First-principles data

crystal; case; method; remark; out-of-plane IR intensity per cell [km/mol]
α-cristobalite SiO2(101) surface with 4.9 single silanol groups per nm²; "band of the Si-O stretch of OH bonded to Si (mixed with the motion of the slab's own bonds; 2 modes per cell) at the reacting site before the step O-HfI3* + H2S → O-HfI2(SH)* + HI (earlier: HfI4 binds at O-H and loses I as HI), 1.6 nm² cell"; GGA-PBEsol; not checked against measurements; 16